Within DFT (LDA), Cd2Mn3Te6Zn (space group P312, No. 149) (remark: not the ground state) is found to have a magnetization M of 1.13 μB/atom.
the (10-10) InSn surface (space group P63/mmc, No. 194) (thickness t = 12.0 Å) was studied in DFT (r2SCAN), where its surface energy σ equals 0.44 J m⁻².
C3Mo2W (space group P-6m2, No. 187) was studied in DFT-PBEsol, where its electronic DOS in a window of about ±0.4 eV centered on the Fermi energy equals 0.200 states/eV per atom.
Within HSE06@PBE, an isolated sheet of Hg2SSb2Se5 (remark: doubtful) is found to have an electron affinity of 4.67 eV.
BaCu2O5Y (space group P4/mmm, No. 123) was studied in DFT (r2SCAN), where its electronic DOS in a window of about ±0.4 eV centered on the Fermi energy equals 0.428 states/eV per atom.
Within DFT-PBEsol, the (010) GeO4Ti surface (space group Cmmm, No. 65) (thickness t = 6.5 Å) is found to have an electron affinity of 6.24 eV.
Within MACE-MPA-0 (machine-learned potential), a neutral Mg vacancy (9-fold site) in YAgMg (space group P31m) (27-atom cell, from the pure elements) is found to have a defect formation energy of 0.82 eV.
Within DFT-PBE, a neutral Ti-on-P antisite in AgP4TiZn3 (space group P-43m, No. 215) (36-atom supercell, referenced to the pure elements) is found to have a defect formation energy of -2.46 eV.
A (0001) film of Ag2In3 (about 12 Å thick, with Al for the outermost In) was studied in r2SCAN+rVV10, where its theoretical VBM–CBM gap equals 0.00 eV.
Within DFT-PBEsol, CN2NbW2 (space group P-6m2, No. 187) is found to have a unit-cell parameter a of 2.899 angstrom and a lattice constant c of 8.511 angstrom.
Ca2F6Sr (space group I4/mmm, No. 139) was studied in DFT-PBEsol (remark: without LO-TO splitting), where its highest optical phonon frequency at Γ equals 404 cm⁻¹.
Within r2SCAN+rVV10, an isolated sheet of PtTe (space group R-3m, No. 166) (2-layer slab) is found to have a work function φ of 4.78 eV.
Within DFT-PBEsol, AlGaIn2N4 (space group P3m1, No. 156) is found to have a unit-cell parameter a of 3.329 angstrom and a lattice constant c of 21.86 angstrom.
the (100) Al4CuPt surface (space group I422, No. 97) (thickness t = 6.1 Å) was studied in MS2, where its electronic DOS in a window of about ±0.2 eV centered on the Fermi energy equals 0.442 states/eV per atom.
An isolated sheet of Sb2Te3 (space group R-3m, No. 166) (2-layer slab) was studied in PBE+D3, where its ionisation energy equals 4.63 eV.
Within hybrid DFT (HSE06), the (11-20) Al2AsP surface (space group R3m, No. 160) (thickness t = 9.9 Å) is found to have an electron affinity of 4.41 eV.
Within DFT-PBEsol, GaInN6Sc3Y (space group Cm, No. 8) (remark: doubtful) is found to have a CBM effective mass of 0.41 mₑ.
Within PET-MAD-S 1.6 (machine-learned potential), In5P2Sb3 (space group Imm2, No. 44) (remark: without LO-TO splitting) is found to have a highest optical phonon frequency at Γ of 312 cm⁻¹.
Within DFT-PBEsol, a (001) film of VNi2 (about 8 Å thick, with Ag for the outermost Ni) is found to have a mean nearest-neighbour distance of 2.457 angstrom, a geometric thickness (center to center of the outermost atoms) of 7.130 angstrom and a nearest-neighbour separation between a substitutional atom and the host film of 2.773 angstrom.
Within DFT (r2SCAN), substitutional Bi on the Mg site (site 1 of 2) in GeMg2N4Si (space group P21, No. 4) (substitution level 1/8) is found to have a M_tot per cell of 1 μB.
An isolated sheet of OPb (space group Pmn21, No. 31) (2-layer slab) was studied in PBE+D3(BJ), where its ionisation energy equals 4.61 eV.
the (100) orthorhombic GeNi surface (thickness t = 10.8 Å) was studied in DFT-PBE, where its work function φ equals 4.60 eV.
Sn3PtSe8 (space group C2/m) was studied in rev-vdW-DF2, where its volume equals 25.0 A^3/atom.
Pb2SeTe (space group R-3m, No. 166) was studied in PET-MAD-S 1.6 (machine-learned potential), where its volume equals 32.4 A^3/atom.